[DFT-LDA] perovskite SrTiO3 with 4 Sr replaced by Ba in a supercell of 8 formula units, single SQS, relaxed to zero stress (remark: not checked against measurements): E − 0.5 E(perovskite SrTiO3) − 0.5 E(perovskite BaTiO3) = 18.9 meV per formula unit